Bi2ZnO6 in P42/mnm by HSE → volume 12.7 Å^3/atom
SrLaTa2O3N3 in Pmc21 by HSE → volume 13.1 Å^3/atom
Ru2ZnIn4Sn in P42/m by HSE → volume 21.5 Å^3/atom
YTa2NbO6 in Cmcm by r²SCAN → volume 12.7 Å^3/atom
(NF3)2·HF in C2 by r²SCAN+rVV10 → volume 12.6 Å^3/atom
BaPdO3 in P63cm by HSE → volume 15.1 Å^3/atom
Th4OsCSb2 in P-3m1 by r²SCAN → volume 27.2 Å^3/atom
Zr5In3B in P63/mcm by GGA-PBEsol → volume 20.0 Å^3/atom
LiPd4O5 in Pmmm by r²SCAN → volume 11.8 Å^3/atom
MnPtO4 in P21212 by r²SCAN+U → volume 10.0 Å^3/atom
LiAl5S8 in Pmma by r²SCAN → volume 18.1 Å^3/atom
Cu2SiSe3 in Cc by r²SCANh → volume 20.7 Å^3/atom